DFT results

crystal; symmetry; system; theory; remark; defect formation energy [eV]
MgNi2AsO6; R3; Mg_i (q = 0) center, 40-atom cell, from the pure elements; HSE06; doubtful: it includes the strain energy of another functional's geometry; -4.79
Sr3Si5; P31m; neutral Si vacancy (8-fold site), 48-atom cell, Si-rich; PBEsol; -; 0.86
K2NaInSb2; Cmce; V_Sb (q = 0) center (4-fold site), 24-atom cell, from the pure elements; r2SCAN; -; 2.23
Ti4N3; I4/mmm; V_Ti (q = 0) center (5-fold site), 35-atom cell, Ti-rich; HSE06; doubtful: it includes the strain energy of another functional's geometry; 4.25
Ta2VO6; P-31m; neutral interstitial vanadium, 27-atom cell, from the pure elements; r2SCAN+rVV10; doubtful: it includes the strain energy of another functional's geometry; 0.30
MgYHgTl; F-43m; neutral Tl-on-Y antisite, 32-atom cell, from the pure elements; HSE06; doubtful: it includes the strain energy of another functional's geometry; 1.87
BaAgAl3; I4mm; neutral Ba vacancy, 25-atom cell, from the pure elements; r2SCAN; -; 3.41
ordered Rb1.5Na0.5BeF4; P-3m1; V_Rb (q = 0) center (12-fold site), 28-atom cell, from the pure elements; r2SCAN; -; 7.39
SrPb2Ti3O9; Pm; V_Pb (q = 0) center (site 1 of 2), 30-atom cell, from the pure elements; BLYP; doubtful: it includes the strain energy of another functional's geometry; 3.45
In7P5Sb2; P1; neutral P-on-Sb antisite (site 1 of 2), 28-atom cell, from the pure elements; PET-MAD-S 1.6 (machine-learned potential); -; -0.31
In2Al3As4Sb; I-4m2; neutral Li interstitial, 30-atom cell, from the pure elements; r2SCAN+D3(BJ)-ATM; doubtful: it includes the strain energy of another functional's geometry; 0.38
WMo8Pt3; P2/m; V_Pt (q = 0) center (next to 10 Mo and 2 W), 24-atom cell, from the pure elements; r2SCAN+D3(BJ); doubtful: it includes the strain energy of another functional's geometry; 4.51